First-principles data

Within r2SCAN meta-GGA, a neutral Cd vacancy (site 2 of 2) in Cd3S2Se (Immm) (30-atom cell) is found to have a theoretical largest gap near EF of 0.773 eV and a theoretical ε(lowest unoccupied) − ε(highest occupied) of 0.000 eV. Substitutional germanium on the antimony site (GeSb) (5-fold site) in a sheet of InSb2S4F (1 in 8) was studied in DFT-LDA (remark: doubtful), where its ionization potential equals 5.44 eV. ordered InP0.875As0.125 (Pmmm) was studied in N12, where its DOS within ~0.4 eV of EF equals 0.475 states/eV per atom. ordered Sb2Se0.5Te2.5 (Imm2) was studied in DFT (PBEsol), where its formation enthalpy equals -0.01 eV atom⁻¹. Within BEEF-vdW, a (010)-oriented surface of HgZn2O3 (mercury zinc oxide) (Fdd2) (15.3 Å film) is found to have an E_vac − E_CBM of 5.43 eV. Cu2CoIrS4 (copper cobalt iridium sulfide) (Pm) was studied in MS2 (remark: doubtful: it includes the strain energy of another functional's geometry), where its formation enthalpy equals -0.31 eV atom⁻¹. A (100)-oriented surface of CsCuS (cesium copper sulfide) (Cmcm) (10.5 Å film) was studied in HSE06 hybrid DFT, where its mean nearest-neighbour distance equals 2.554 Å, its slab thickness between the outermost nuclei equals 8.436 Å and its minimum interatomic distance equals 2.152 Å. A (010) thin film of SrAu2AgGe (strontium gold silver germanide) (about 9 Å thick ({100} on the underlying tetragonal axes)) was studied in DFT (PBEsol), where its DOS within ~0.2 eV of EF equals 0.432 states/eV per atom. A nanosheet of ordered Sb2S0.5Te2.5 (Cm) (1 layer) was studied in r2SCAN+D4 (remark: doubtful), where its E_vac − E_CBM equals 4.15 eV. Neutral antisite iron on the manganese sublattice (FeMn) in MnFe4Co3 intermetallic (R-3m) (32-atom cell) was studied in r2SCAN meta-GGA, where its DOS within ~0.4 eV of EF equals 0.418 states/eV per atom, its spin polarisation of the electronic states near the Fermi level equals -27.01 %, its total spin moment per cell equals 76.63 Bohr magnetons and its max. atomic spin moment ms equals 3.263 Bohr magnetons. Within r2SCAN meta-GGA, a (10-11)-oriented surface of Y4SeS2 (R-3m) (10.0 Å film) is found to have a DOS within ~0.2 eV of EF of 0.636 states/eV per atom. Substitutional zirconium on the titanium site (ZrTi) (site 1 of 5) in Ti5Ta3N4 (titanium tantalum nitride) (P4mm) (1 in 20) was studied in HSE06 hybrid DFT, where its ΔE_sub equals 0.74 eV. Within HSEsol, FeCr2Se4 (iron chromium selenide) (C2/m) is found to have a net magnetic moment μ of 1.43 μB per atom. A neutral silver vacancy (VAg) (site 2 of 7) in AuAg12Sn3 intermetallic (Amm2) (32-atom cell, from the pure elements) was studied in r2SCAN meta-GGA, where its defect formation energy equals 0.39 eV. Within MACE-MPA-0 (machine-learned potential), ordered Pd4Ga3Sn0.5Ge0.5 (R3) is found to have a mean atomic volume of 15.7 Å3/atom. Substitutional tantalum on the hafnium site (Ta_Hf) in ordered Hf0.5Zr0.5V2 (F-43m) (1 in 4) was studied in DFT (PBEsol), where its ΔE_sub equals -0.27 eV. Within DFT (PBEsol), CoGa2Al6 intermetallic (Immm) is found to have a DOS within ~0.2 eV of EF of 0.263 states/eV per atom. Within HSE06 hybrid DFT, a (110)-oriented surface of IrRhNi2Al4 intermetallic (P4/mmm) (4.1 Å film) is found to have a theoretical band gap of 0.00 eV. As substituting for P (8-fold site) in Sr2HgP2 (Cmc21) (1 in 12) was studied in DD-PBE0, where its theoretical largest gap near EF equals 0.922 eV and its theoretical ε(lowest unoccupied) − ε(highest occupied) equals 0.922 eV. Within DFT (PBEsol), ordered Sr0.75Ca0.25S (P4/mmm) is found to have a reciprocal of the direction-averaged inverse hole effective mass of 0.496 m_e, a Hill-averaged shear modulus GH of 35.88 GPa, a VRH-averaged elastic modulus E of 88.37 GPa, a c11 of 99.83 GPa and a c12 of 45.11 GPa. Substitutional copper on the nickel site (Cu_Ni) (site 2 of 2) in kagome-staircase Ni3V2O8 (1 in 6) was studied in DFT (PBEsol) (remark: doubtful: two programs disagree under PBEsol), where its total spin moment per cell equals 9 Bohr magnetons. Within optPBE-vdW, HfZr4CN4 (Imm2) (remark: doubtful: it includes the strain energy of another functional's geometry) is found to have a formation enthalpy of -1.74 eV atom⁻¹. A (100)-oriented surface of ordered Cd0.2Zn0.8Te (I-4) (19.4 Å film) was studied in HISS+SOC, where its theoretical Eg^dir equals 2.143 eV. Ba2PN3 (P-1) was studied in DFT (PBEsol), where its theoretical band gap equals 1.93 eV.